Calculated properties

Formula  Space group  Method  Theoretical band gap E_g [eV]
V2Ni2GeSi  P4mm  WC  0.00